Task: estimate the SCAN+rVV10 result for NaIrSeS [Cm].
Answer: energy of mixing from NaIrS2 and NaIrSe2 in the R-3m structure 8.820 meV/atom